First-principles data

r2SCAN gives orthorhombic YRuCu intermetallic (#63) an abs. cross section per particle volume (small sphere in water, 400–700 nm) of 14 μm²/μm³ and an abs. cross section per particle volume (small sphere in water, 700–1350 nm) of 4.5 μm²/μm³.
HSE06 predicts that Sr2NpHfO6 (C2/m) has a computed smallest valence-to-conduction band separation at the same k-point of 3.77 eV.
r2SCAN+rVV10 predicts that rhombohedral Li4Y3PuTe8 (lithium yttrium plutonium telluride) (#166) has a magnetic moment per atom of 0.3 μB/atom.
r2SCAN predicts that orthorhombic ScTi5Pd6 intermetallic (#71) has a Sc 3d partial density of states at the Fermi level per eV per Sc atom of 0.64, a Ti 3d partial density of states at the Fermi level per eV per Ti atom of 1.29 and a Pd 4d partial density of states at the Fermi level per eV per Pd atom of 0.28.
r2SCAN predicts that tetragonal ScMo2B2 (scandium molybdenum boride) (#127) has a CIELAB lightness L* of 79, a CIELAB a* of 0.00, a b* (CIELAB color) of 3 and a C* (CIELAB color) of 3.
r2SCAN predicts that hexagonal EuPt4B (europium platinum boride) (#191) has a resistivity × MFP, worst axis of 18.0 ×10⁻¹⁶ Ω m² and a transport spin polarization of -30 %.
r2SCAN + spin-orbit coupling predicts that monoclinic Cs2BaCu2H6 (cesium barium copper hydride) (#12) has a SOC-induced valence-band spin splitting of 0.00 meV, a valence-band spin-splitting constant of 0.00 eV Å, a conduction band spin-splitting energy of 0.00 meV and a k-linear conduction-band spin-splitting coefficient of 0.00 eV Å.
r2SCAN+U gives monoclinic MnOF2 (#14) a Bader volume averaged over Mn sites of 9.4 Å³, a Bader volume averaged over O sites of 13.9 Å³ and a Bader volume averaged over F sites of 14.4 Å³.
r2SCAN+rVV10 shifted to the HSE06 gap gives orthorhombic CsFeS2 (cesium iron sulfide) (#71) a refractive index na at 589 nm of 2.63, a real part of the refractive index for E ∥ b at 589 nm of 2.32 and a refractive index at 589 nm for light polarized along c of 2.24.
r2SCAN predicts that Ti3PdZn2 (P4mm) has a Bader volume averaged over Ti sites of 12.7 Å³, a Bader volume averaged over Pd sites of 19.4 Å³ and a Bader volume averaged over Zn sites of 17.2 Å³.
r2SCAN predicts that hexagonal HfAu2Zn intermetallic (#194) has a mean ε2 over 800–2500 nm (interband only, no Drude term) of 25.
r2SCAN gives monoclinic La3Cu4Au2 intermetallic (#12) a DOS(EF) (with SOC) of 0.63 per eV per atom.